Crystal, Symmetry, Case, lab value, Theory, Remark, Result
AlIn₃P₄, I4̄2m, -, -, r2SCAN, -, G-modulus 38 GPa; tensile modulus 97 GPa
MgHfPt2Sb2, I-42d, -, -, r2SCAN, -, net magnetization 0.00 μB/atom
RuP, P-1, (11-1) surface, -, r2SCAN, -, electron work function 5.18 eV
Li3Cu, Pnma, -, -, r2SCAN, -, incompressibility 22 GPa
Li2Pd2H3, Cmmm, (311) surface, -, r2SCAN, -, surface energy γ 0.94 J m-2
BLiS₃Zn, Cc, -, -, r2SCAN, without LO-TO splitting, highest Γ-point phonon frequency 863 1/cm
rubidium metaphosphate (RbPO₃), P2₁/c, -, -, r2SCAN+rVV10, -, ρ_calc 3.40 g/cm^3; energy relative to competing phases -83 meV per atom; energy of cohesion 5.07 eV/atom
Li2Sr8O(O2)8, I4/mmm, -, -, HSE06, -, theoretical smallest direct gap 4.94 eV; theoretical band gap including spin-orbit coupling 4.93 eV
Ba₂O₆TiZr, Fm3̄m, "gap: HSE06, wavelength: 193, period: 100, width: 30, height: 150", -, "Meep, on r2SCAN with the gap of HSE06", -, ER of the wire-grid polarizer (WGP) at 193 nm 10.4 dB; wire-grid transmission for the passed polarisation at 193 nm 53 %
Cs₂H₃Rb, P3̄m1, -, -, r2SCAN, -, G-modulus 7 GPa; tensile modulus 18 GPa
calcium stannate (CaSnO₃), Cmcm, temperature: 300, "CaSnO3 (Pnma): thermal conductivity = 0.0333 W/(cm K), or 3.33 W/(m K) (338.6 K, specimen density 5.08 g/cm3, 0.57% water absorption), thermal conductivity = 0.0302 W/(cm K), or 3.02 W/(m K) (317.9 K, specimen density 5.08 g/cm3, 0.57% water absorption, second run)", "Boltzmann equation in PET-MAD, on a structure that the potential relaxed and DFT didn't", -, "relative coherence contribution to the lattice thermal conductivity at 300 K (BTE, machine-learned potential) 2.72 %; four-phonon scattering fraction for heat-carrying phonons at 300 K (BTE, MLIP) 5.5 %; thermal-conductivity-weighted median phonon mean free path at 300 K from the BTE with a machine-learning interatomic potential 26.0 nm; lattice thermal conductivity along the a axis at 300 K from the Boltzmann transport equation with a machine learning interatomic potential 18.54 W/(m·K); lattice thermal conductivity along the b axis at 300 K from the Boltzmann transport equation with a machine-learning potential 8.91 W/(m·K); lattice thermal conductivity along [001] at 300 K obtained by solving the BTE with MLIP force constants 12.49 W/(m·K)"
FeO₈Pt₂Sb, Immm, temperature: 300, -, HSE06, without scattering by spins, "maximum directional lattice thermal conductivity κ_lat at T = 300 K (BTE with HSE06 force constants) 64.36 W/(m·K); average isotopically pure lattice thermal conductivity at 300 K (BTE, HSE06) 45.60 W/(m·K); lattice thermal conductivity κa at 300 K (Boltzmann transport, HSE06 hybrid functional) 31.41 W/(m·K); κ_lat along the b axis at 300 K from the phonon Boltzmann equation in HSE06 39.79 W/(m·K); κL,c (300 K, BTE, HSE06) 64.36 W/(m·K)"
PbNd3MgSb3O14, R-3m, temperature: 300, -, "Boltzmann equation in PET-OMat, on a structure that the potential relaxed and DFT didn't", -, "mean lattice thermal conductivity κL at 300 K (BTE, machine learning potential) 2.01 W/(m·K); phonon thermal conductivity in the direction of highest conductivity at 300 K from Boltzmann transport calculations with an ML potential 2.06 W/(m·K); MLIP-BTE phonon thermal conductivity at 300 K, minimised over all directions 1.92 W/(m·K); ratio of largest to smallest principal lattice thermal conductivity at 300 K from the phonon Boltzmann equation with a machine-learnt potential 1.07; directionally averaged lattice thermal conductivity κL of the isotopically pure crystal at 300 K from the phonon BTE with an ML potential 2.02 W/(m·K); phonon ⟨Γ/ω⟩ at 300 K (MLIP, BTE) 3.70 %"
Be2TeSe, Pna21, -, -, r2SCAN+rVV10, -, ρ_calc 4.75 g/cm^3; energy relative to competing phases 32 meV per atom; energy of cohesion 3.92 eV/atom
Li₃Nb₅O₁₄, R3, -, -, HSE06, -, theoretical smallest direct gap 4.72 eV; theoretical band gap including spin-orbit coupling 4.72 eV; ρ_calc 4.74 g/cm^3; energy relative to competing phases 28 meV per atom
Al₂MgO₁₀Ti₃, Cm, -, -, r2SCAN, -, volume per atom 10.8 Å³ per atom